DFT results

DFT (LDA) run on ordered GeS0.25Te0.5Se0.25 [Pm, No. 6] (remark: doubtful: the cell and its end members may not have kept one structure) finished: energy of mixing from Ge4SSe3 and Ge4STe3 in the Pm structure = 30.73 meV/atom